At the GGA-PBEsol level, Ca-Si co-doped h-BN-like Al$_{0.67}$Sc$_{0.33}$N (8.33% Ca, 8.33% Si of cation sites), constrained to be planar (stress-free, Al$_{24}$Sc$_{16}$Si$_4$Ca$_4$N$_{48}$ SQS supercell, one configuration) (remark: not checked against measurements) shows an energy referenced to the wurtzite polymorph of 75.9 meV per formula unit.
According to harmonic transition-state theory on rev-vdW-DF2, the elementary step Ir(cyclo[C(CH$_2$)CHCHCHCH])(CHD)* → Ir(CHD)* + cyclo[C(CH$_2$)CHCHCHCH]* over Ir(111) (chd: 1,3-cyclohexadiene) (remark: this method missed its lab check on barriers; an adsorbate's ring lies on the surface, and has nearly left its metal) has a log10 of the forward rate coefficient in s⁻¹ at 200 °C of 10.1, a log10 of the forward rate coefficient in s⁻¹ at 300 °C of 10.7 and a log10 of the forward rate coefficient in s⁻¹ at 400 °C of 11.1.
At the r²SCAN level, Ca-doped InP (F-43m, 6.1×10²⁰ cm⁻³, 3.12% of In sites substituted) (regular array of uncharged dopant atoms, r2SCAN+rVV10-optimized cell of the undoped host, spin-orbit effects omitted) (remark: the same calculation in HSE06 missed its lab check) shows an absorption-edge blueshift of 0.353 eV, a hole optical effective mass of 0.619 mₑ and a bare free-carrier plasmon energy of 1.17 eV.
According to HISS, a $\mathrm{Cl_{C}}$-$\mathrm{Vac_{Si}}$ pair in 4H-SiC (hk pair with h on the Si sublattice and k on the C sublattice, net magnetic moment 1 μB when the charge is +2 and 2 μB when it is +1) (remark: the spin is unsure; may be a broken-symmetry spin state; this method missed its lab check) has a double donor level (2+/+) above E$_v$ of 1.32 eV and a double donor level (2+/+) below E$_c$ of 2.36 eV.
According to RPBE//r2SCAN+rVV10, the ligand transfer F* + HI → I* + HF, which hands I to a top La atom (originally bonded to 9 F) on LaF$_3$ (0001) surface (surface unit cell of 1.33 nm²) (remark: not checked against measurements) has a ΔE$_{min}$ of the bound states found relative to the separated reactants of -0.09 eV.
At the GGA-PBEsol level, the band of the Si-C stretch of CH3 bonded to Si (mixed with the wag of SiH2 bonded to C and Si; one mode per cell) at the reacting site after the step SiH3CH3(g) → SiH2CH3* + H* (at the two atoms of one dimer (bare Si and bare Si)) on clean Si$_{0.25}$Ge$_{0.75}$(001)-2×1 (2.5 nm² supercell) (remark: the product may have lower forms) shows a harmonic wavenumber of 693 cm^-1.
At the RPBE//rev-vdW-DF2 level, the reaction Ru(cymene)(tmm)* → Ru(cymene)* + tmm* on Ru(0001) precovered with 5.0 H per nm² (1.59 nm² cell, cymene: p-cymene, tmm: trimethylenemethane) (remark: the search may have missed a lower arrangement of the layer; DFT didn't follow the whole path; the reactant is unbound in this method, so this means little) shows a forward barrier E$_a$,fwd, referenced to the adsorbed reactant of 0.41 eV.
According to RPBE, Zr-segregated Ru(0001)/TaN(0001) coincidence interface, with TaN in the WC prototype and Ta-terminated (areal solute density 1/1.01 nm⁻², commensurate 16:13 surface cells, θ = 13.9°, ε(TaN) = 2.2%, 2.2%) (remark: the same calculation in r2SCAN missed its lab check; an idealized interface, with no sites tried inside the TaN; the conductor would break within itself first) has a Rice-Wang ΔW$_{sep}$ per solute, solute retained on the cleaved Ru surface (< 0 embrittling) of -1.03 eV.